Computed values

Within DFT-r2SCAN, intermetallic Ti₅V₇ (space group P-3m1) is found to have a states at the Fermi level per eV per atom of its element (Ti 3d) of 1.51 and a states at the Fermi level per eV per atom of its element (V 3d) of 0.90.

intermetallic CaAg₃Ga₂ (space group P6/mmm) was studied in DFT-r2SCAN, where its mean Bader charge (Ca) equals 1.44 e, its mean Bader charge (Ag) equals -0.46 e and its mean Bader charge (Ga) equals -0.02 e.